| formula | case | functional | remark | 0/-1 trap level above the In0.5Ga0.5As valence band edge [eV] |
|---|---|---|---|---|
| missing As atom near the interface of an Al2O3 film on In0.5Ga0.5As(110) | 0.6 Å into the In0.5Ga0.5As from interface 1, the upper (110) face of In0.5Ga0.5As against Al2O3, at a site bonded to 1 Al + 2 Ga + 1 In | HISS | one site in one model; a metastable level in HSE06; includes a wider rearrangement of the stack; not converged with the cell's size; the same calculation in HSE06 missed its lab check | 0.30 |